Computed values

Q: What does DFT-HSE06 give for a Si-for-B substitution in BaAl2O(BO3)2 [R32]?
A: The (+/0) level relative to the valence band maximum is 3.30 eV, the (+/0) level's depth below the conduction band minimum is 3.08 eV, the (0/−) level relative to the valence band maximum is 4.57 eV and the (0/−) level's depth below the conduction band minimum is 1.82 eV.

Task: estimate the r²SCAN with HSE06 band edges result for a Si-for-B substitution in Pr2MoB2O9 [P-1] (site 2i at 0.24 0.75 0.84) (remark: 4f levels left out).
Answer: (+/0) level relative to the valence band maximum 3.41 eV and (+/0) level's depth below the conduction band minimum 1.33 eV

Q: What does r²SCAN with HSE06 band edges give for a Ce-for-Au substitution in AuAsO4 [C2/c] (remark: further charges may be stable)?
A: The (+/0) level relative to the valence band maximum is 2.27 eV, the (+/0) level's depth below the conduction band minimum is 1.45 eV, the (0/2−) level relative to the valence band maximum is 3.26 eV and the (0/2−) level's depth below the conduction band minimum is 0.45 eV.

Task: estimate the DFT-HSE06 result for a missing In atom in potassium lithium indium arsenide (K2LiInAs2) [Cmce].
Answer: (3+/2+) level relative to the valence band maximum 0.08 eV, (3+/2+) level's depth below the conduction band minimum 1.34 eV, (2+/+) level relative to the valence band maximum 0.28 eV and (2+/+) level's depth below the conduction band minimum 1.14 eV